Formula  Space group  System  Functional  Remark  Result
(100) In2Tl3I5 surface  C2/m, monoclinic  14.0 Å film  PET-OMat-S (machine-learned potential)  doubtful: the cells may differ in a second way, such as a distortion that only some of them made, so their differences needn't come from the stated change  surface energy 0.1 J/m2
KNaTl2O2  Cm  (010) surface, 7.1 Å film  HISS  -  electron affinity 2.0 eV
NbTaTi3  -  (110) thin film, about 10 Å thick (on the ordered crystal's own axes), with Hf for the outermost Nb  GGA-PBEsol  -  mean distance to the nearest neighbour 2.699 Å; height between the outermost atoms 8.820 Å; distance from a replaced site to the nearest atom of the rest of the film 2.781 Å
PbCdKCs  Ama2, orthorhombic  Ga_Pb, 1 in 8  LDA  doubtful  net spin moment of the cell 0.000 μB; largest spin moment on one atom 0.000 μB
ZrIrPdAl  F-43m  (110) surface, 9.0 Å film  HLE17  -  work function 4.4 eV
(100) WNbTaSi6 surface  Fmm2, orthorhombic  6.9 Å film  r²SCAN  -  work function 4.1 eV
Au13Cu3  Amm2  neutral Cu vacancy (next to 10 Au and 2 Cu), 32-atom cell  HSE  -  density of states within about 0.4 eV of the Fermi level 0.228 states/eV per atom
(100) LaSrGe4 surface  I-4m2, tetragonal  4.5 Å film  PET-OMAD-S (machine-learned potential)  -  surface energy 0.7 J/m2